First-principles data

r2SCAN+D3(BJ)-ATM run on monoclinic Sc2YLaGe2O10 (C2) finished: electron effective mass = 0.49 m_0
DFT-PBEsol run on orthorhombic Y5SbBi4 (Immm) finished: density of states within about 0.2 eV of the Fermi energy = 0.157 states/eV per atom, Voigt–Reuss–Hill shear modulus = 34.19 GPa, Hill-averaged Young's modulus = 86.35 GPa, isotropic Poisson ratio (VRH) = 0.263, vL (polycrystal) = 3.700 km/s, vt (polycrystal) = 2.099 km/s
PET-MAD-S 1.6 (machine-learned potential) run on NbRh2Zn (P4/mmm) finished: min. optical phonon freq. at Γ (imag. as negative) = 119.9 cm⁻¹
mBJ run on orthorhombic ordered Sn0.25Ge0.25Si0.5O2 (Cmm2) finished: theoretical band-gap energy = 4.30 eV
DFT-r2SCAN run on rhombohedral PbSn2Cu3 (R32) finished: density = 9.102 g/cm^3, mean nearest-neighbour distance = 2.602 angstrom, a-axis length = 7.262 angstrom, lattice parameter c = 15.22 angstrom, Cu-site bond length averaged over the 8 nearest neighbours = 2.685 angstrom
vdW-DF-cx run on hexagonal In2RhMg6 (P-62m) finished: atomic volume = 21.0 A^3/atom
DFT-PBEsol run on tetragonal AlB4P4Sb (I-4) finished: enthalpy of formation = -0.20 eV atom⁻¹
DFT-r2SCAN run on Zr2Ru3IrSi3 (Amm2) finished: enthalpy of formation = -0.86 eV atom⁻¹